Calculations on V_O near the a-HfO2/a-InGa3Zn2O8 interface (4.1 Å into the amorphous InGa3Zn2O8 from interface 1, at a site bonded to 1 Ga + 2 In) with r2SCAN (remark: one site in one model; one charge is only metastable; the glass itself may hold the carrier; a nearby site is lower; a lower structure may be missing; the same calculation in HSE06 missed its lab check) yield an ε(+2/+1) − E_VBM, a-InGa3Zn2O8 of 1.82 eV and an ε(+2/0) − E_VBM, a-InGa3Zn2O8 of 1.83 eV.
With TASK, we obtain for an O vacancy near the interface of amorphous Al2O3 on amorphous InGa3Zn2O8 (1.2 Å into the amorphous Al2O3 from interface 1) (remark: one site in one model; a nearby site is lower; a lower state of another sort isn't counted; includes a wider rearrangement of the stack; a lower structure may be missing; the same calculation in HSE06 missed its lab check) an ε(+2/0) − E_VBM, a-InGa3Zn2O8 of 2.36 eV.